Simulation summary

formula	system	theory	remark	¹⁷O NMR quadrupolar coupling parameter C_Q [MHz]
InGaZnO₄ in a low-density amorphous state at 5.53 g/cm³	O atom (bonded to 1 In, 1 Ga and 1 Zn; 3.56 Å from the defect) at interstitial H (charge +1; as a hydroxyl; nearest metals Ga at 2.4 Å, Ga at 2.5 Å, In at 2.7 Å, Ga at 2.8 Å and In at 3.5 Å)	HSE06 on r²SCAN geometries	such values missed their lab check; a learned potential made the glass	5.48